Q: What does HSE06 on r2SCAN geometries give for an In atom (neighbours O at 2.07, 2.10, 2.14, 2.19 and 2.27 Å; nearest metal Zn at 3.02 Å; 4.21 Å from the defect) at an O vacancy (charge +1; the missing O was bonded to 1 In, 1 Ga and 1 Zn; nearest metals In at 1.8 Å, Ga at 2.2 Å, Zn at 2.2 Å, Zn at 2.8 Å and Ga at 3.0 Å) in amorphous InGaZnO4 (cooled at 3 K/ps) (remark: not checked against measurements; a learned potential made the glass; it may ionize in a larger cell; this method's Ga and In couplings were 30 to 70% too small in two measured radicals; the isotropic part lacks core polarization; this form is never the stable one in HSE06)?
A: The isotropic hyperfine interaction with the indium-115 nucleus is 126 MHz, the ¹¹⁵In hyperfine coupling tensor principal component (smallest in magnitude) is 125 MHz, the middle eigenvalue of the In-115 hyperfine matrix (ordered by magnitude) is 125 MHz and the strongest principal hyperfine coupling to the indium-115 nucleus is 128 MHz.